Calculations on Ba5Mg6 (P-6m2) with hybrid DFT (HSE06) yield a bulk modulus of 16 GPa.
With PET-OMat-S (machine-learned potential), we obtain for NiAuZn10 (Imm2) a bulk modulus of 93 GPa.
With HSEsol, we obtain for Cr6AlP (Pm-3) a bulk modulus of 287 GPa.
Calculations on Ir4Cu (I4/m) with MACE-MPA-0 (machine-learned potential) yield a bulk modulus of 342 GPa.
Calculations on V9S8 (P1) with PET-OMat-S (machine-learned potential) yield a bulk modulus of 106 GPa.
With PET-OMat-S+D3(BJ) (machine-learned potential), we obtain for LiYI4 (C2/m) a bulk modulus of 13 GPa.
With DFT-PBEsol, we obtain for Nb3CAs (Cmcm) a bulk modulus of 215 GPa.
Calculations on Ca2MgCo2 (Immm) (keeping the Ca2MgRh2 lattice) with DFT (r2SCAN) (remark: doubtful) yield a bulk modulus of 47 GPa.
Calculations on IrMn2Al3 (P4/mmm) with SevenNet-0 (machine-learned potential) yield a bulk modulus of 95 GPa.
Calculations on Rb2PdH6 (Fm-3m) with SOGGA yield a bulk modulus of 15 GPa.
Calculations on Ba6Au3Sb2As (C2/c) with DFT-PBEsol yield a bulk modulus of 38 GPa.
With HSE06+D3(BJ), we obtain for C18H10Te2 (P2_1/c) a bulk modulus of 11 GPa.
Calculations on ordered Ga0.25Al0.75P0.25Sb0.75 (R3m) with PET-OMAD-S (machine-learned potential) yield a bulk modulus of 54 GPa.
Calculations on Ba2Mg3Sb2O2 (I4/mmm) with PET-OMat-S (machine-learned potential) yield a bulk modulus of 50 GPa.
With DFT-PBEsol, we obtain for Ca2Ag3Ga (R-3m) a bulk modulus of 65 GPa.
Calculations on PuSi (Pnma) with MACE-MPA-0 (machine-learned potential) yield a bulk modulus of 86 GPa.
Calculations on Sc3Pb7 (Cmmm) with PET-OMat-S (machine-learned potential) yield a bulk modulus of 49 GPa.
With SevenNet-0 (machine-learned potential), we obtain for BaZn2O3 (Immm) a bulk modulus of 109 GPa.
With PET-OMat-S (machine-learned potential), we obtain for Ca2CuGa3Al4 (P-4m2) a bulk modulus of 60 GPa.
With DFT-PBEsol, we obtain for Sr4CaCd (P4/mmm) a bulk modulus of 16 GPa.
Calculations on NbW4V5 (P4/mmm) (keeping the NbW4Mo5 lattice) with DFT-PBEsol yield a bulk modulus of 169 GPa.
Calculations on TaCo4Si5 (P4/mmm) with PET-OMat-S (machine-learned potential) yield a bulk modulus of 198 GPa.
With DFT-PBEsol, we obtain for Ba2PtCu (Amm2) a bulk modulus of 32 GPa.
With PET-OMat-S (machine-learned potential), we obtain for Ce2MnIr2 (C2/m) a bulk modulus of 101 GPa.